Simulation summary

When Bi2Mn2Ca (space group P-3m1) is calculated with HISS (remark: not the ground state), the magnetic moment per atom is 2.0 μB/atom.